substitutional N at the O site in low-density amorphous InGaZnO4 (ρ = 5.53 g/cm³), at an O site originally bonded to Ga at 1.88 Å, Zn at 1.99 Å, Ga at 2.02 Å, In at 2.31 Å; HSE06 (remark: a learned potential made the glass; not checked against measurements, and a related check on crystals missed; a single hole may be bound too weakly; one site in one model); (1+/0) charge transition level below the CBM 0.22 eV; (0/1-) charge transition level below the CBM 1.36 eV; (1+/0) charge transition level above the VBM 2.29 eV; (0/1-) charge transition level above the VBM 1.15 eV
substitutional Bi on the In site in freestanding InSe monolayer; HSE06 (remark: such sites, shapes and spins missed their lab check); net magnetic moment from spin at q = +2 0.0 Bohr magnetons; separation between the Bi atom and its closest neighbour, Se, for q = +2 2.67 Å; Bader charge of the Bi atom in charge state +2 0.87 e; net magnetic moment from spin at q = +1 1 Bohr magnetons; separation between the Bi atom and its closest neighbour, Se, for q = +1 2.73 Å; Bader charge of the Bi atom in charge state +1 0.79 e
gaseous Hf(OH), name: hydroxohafnium; B2GP-PLYP-D3(BJ)//ωB97X-D3(BJ) (remark: not checked against measurements); vertical ionization potential 6.54 eV; AIE 6.44 eV
the gas-phase dissociation MoHCl4⁺ (rearranged) → MoCl4⁺ + H; ωB97M-V//ωB97X-D3(BJ) (remark: not checked against measurements); D(0 K) 2.14 eV
the gas-phase reaction Mo(CO)5 + SiH3OH → MoH(OSiH3)(CO)5, second reactant: a molecular model of a lone silanol, in its smallest model; surface modeled: silica; PBE0-D3(BJ)//ωB97X-D3(BJ) (remark: not checked against measurements); enthalpy of reaction at 298 K 11.8 kJ/mol
rutile cell of 8 TiO2 formula units with 1 Ti replaced with Pb and 2 H inserted interstitially, most stable ordering identified (Cm), optimized at zero stress; PBEsol (remark: not checked against measurements); computed band gap E_g 1.9 eV
elementary step AlH3* + ScI3* → AlH3I* + ScI2* on Al/Sc-terminated Al3Sc(111); optB88-vdW//rev-vdW-DF2 (remark: this method puts whole depositions too far uphill; a pose with a barely broken bond is lower); surface reaction energy ΔE, each adsorbate in its own cell 1.52 eV
helium–indium neutral-atom pair in isolation, lowest state found, referenced to the free atoms; scalar-relativistic MP2 (remark: not checked against measurements); potential energy of interaction with the atoms 0.07 Å apart 11401.1 eV; potential energy of interaction with the atoms 0.1 Å apart 6611.1 eV; potential energy of interaction with the atoms 0.125 Å apart 4561.4 eV; potential energy of interaction with the atoms 0.15 Å apart 3317.7 eV; potential energy of interaction with the atoms 0.2 Å apart 1969.9 eV; potential energy of interaction with the atoms 0.25 Å apart 1280.2 eV